Simulation summary

crystal; symmetry; case; method; remark; result
Ge2C; I41/amd; neutral O interstitial, 30-atom cell, C-rich; LDA; doubtful: it includes the strain energy of another functional's geometry; energy of formation -2.23 eV
Zn4SeS3; Cm; -; Stillinger-Weber (force field); -; "G_H 30.09 GPa; Young's modulus E in the Hill approximation 80.15 GPa; ν (Hill average) 0.332; longitudinal sound velocity v_l (polycrystalline) 5.231 km/s; transverse acoustic velocity v_T in polycrystalline form 2.624 km/s; Debye temperature from elastic constants 318.9 K"